First-principles data

Fe-Al compound FeAl (space group P4/mmm)
functional: DFT (r2SCAN)
magnetization: 0.00 T
absolute DOS spin polarization at EF: 0.0 %
energetic preference for ferromagnetism over the lowest-lying alternative ordering: -179 meV per magnetic atom

BaLu9 (space group P-6m2)
functional: DFT (PBE)
magnetization: 0.01 T
absolute DOS spin polarization at EF: 3 %
energetic preference for ferromagnetism over the lowest-lying alternative ordering: 1 meV per magnetic atom

FeN (space group F-43m)
functional: DFT (r2SCAN)
magnetization: 0.00 T
energetic preference for ferromagnetism over the lowest-lying alternative ordering: -261 meV per magnetic atom